Computed values

Task: estimate the vdW-DF3-opt2 result for Nb$_{4}$C$_{3}$S$_{2}$ (space group #164).
Answer: magnetic moment per atom 0.00 μ_B/atom

Q: What does HSE06 give for rutile HfO2 (space group P42/mnm)?
A: The magnetic moment per atom is 0.00 μ_B/atom.

Task: estimate the r2SCAN+U result for W$_{2}$ZnSrBa$_{4}$O$_{12}$ (space group #148).
Answer: magnetic moment per atom 0.00 μ_B/atom

Q: What does revTPSS give for Fe2Al (space group P-3m1)?
A: The magnetic moment per atom is 1.44 μ_B/atom.

Task: estimate the PBEsol result for La$_{2}$Si$_{2}$As$_{2}$P$_{3}$H (space group #4).
Answer: magnetic moment per atom 0.00 μ_B/atom

Q: What does vdW-DF-cx give for 3R-MoTe$_{2}$ (space group #160)?
A: The magnetic moment per atom is 0.00 μ_B/atom.

Q: What does HSE06 give for PtGe$_{3}$O$_{8}$ (space group #65)?
A: The magnetic moment per atom is 0.00 μ_B/atom.

Q: What does r2SCAN+rVV10 give for Ta$_{4}$C$_{3}$P (space group #194)?
A: The magnetic moment per atom is 0.00 μ_B/atom.

Task: estimate the LDA result for TaPbBa$_{2}$O$_{6}$ (space group #148).
Answer: magnetic moment per atom 0.00 μ_B/atom

Q: What does r2SCAN give for corundum-type Ti$_{2}$O$_{3}$?
A: The magnetic moment per atom is 0.00 μ_B/atom.

Task: estimate the r2SCAN result for W$_{4}$YLa$_{3}$B$_{16}$ (space group #6).
Answer: magnetic moment per atom 0.00 μ_B/atom

Q: What does r2SCAN+U give for FeO (space group #119)?
A: The magnetic moment per atom is 0.00 μ_B/atom.

Task: estimate the r2SCAN result for Al$_{11}$Co$_{13}$ (space group #123).
Answer: magnetic moment per atom 0.23 μ_B/atom

Task: estimate the r2SCAN+U result for WNbKO$_{6}$ (space group #216).
Answer: magnetic moment per atom 0.00 μ_B/atom

Q: What does r2SCAN give for ReHfSi (space group #189)?
A: The magnetic moment per atom is 0.00 μ_B/atom.

Task: estimate the LDA result for CrMoU$_{4}$ (space group #191).
Answer: magnetic moment per atom 0.00 μ_B/atom

Task: estimate the r2SCAN result for SnAl$_{2}$CdSb$_{4}$ (space group #82).
Answer: magnetic moment per atom 0.00 μ_B/atom

Q: What does r2SCAN give for GaOsTaMg (space group #216)?
A: The magnetic moment per atom is 0.00 μ_B/atom.

Q: What does r2SCAN+rVV10 give for AlSiS$_{3}$ (space group #148)?
A: The magnetic moment per atom is 0.00 μ_B/atom.

Q: What does r2SCAN give for ZnBe3Te4 (space group Cm)?
A: The magnetic moment per atom is 0.00 μ_B/atom.

Q: What does r2SCAN+rVV10 give for PN$_{3}$H$_{6}$F$_{2}$ (space group #155)?
A: The magnetic moment per atom is 0.00 μ_B/atom.

Q: What does r2SCAN give for Zr$_{12}$CrAlN$_{16}$ (space group #123) (remark: the magnetic order is undecided)?
A: The magnetic moment per atom is 0.09 μ_B/atom.

Task: estimate the r2SCAN result for MgMnVB$_{2}$O$_{6}$ (space group #10).
Answer: magnetic moment per atom 0.00 μ_B/atom

Q: What does r2SCAN+rVV10 give for NdAsO$_{4}$ (space group #14) (remark: 4f moments left out)?
A: The magnetic moment per atom is 0.00 μ_B/atom.

Q: What does r2SCAN give for UKS$_{2}$ (space group #166) (remark: the magnetic order is undecided)?
A: The magnetic moment per atom is 0.75 μ_B/atom.

Task: estimate the PBEsol result for AlO$_{2}$H (space group #160).
Answer: magnetic moment per atom 0.00 μ_B/atom

Task: estimate the HSE06 result for ordered Ga$_{0.25}$Al$_{0.75}$N (space group #160).
Answer: magnetic moment per atom 0.00 μ_B/atom

Q: What does HSE06 give for BaNaH$_{3}$ (space group #62)?
A: The magnetic moment per atom is 0.00 μ_B/atom.

Q: What does HSEsol give for cubic In$_{2}$CaS$_{4}$?
A: The magnetic moment per atom is 0.00 μ_B/atom.

Task: estimate the r2SCAN result for Ca3LaO4 (space group Pm-3m).
Answer: magnetic moment per atom 0.00 μ_B/atom

Q: What does r2SCAN give for MgO$_{2}$ (space group #61)?
A: The magnetic moment per atom is 0.00 μ_B/atom.

Q: What does r2SCAN give for AlZn$_{2}$Ag (space group #25)?
A: The magnetic moment per atom is 0.00 μ_B/atom.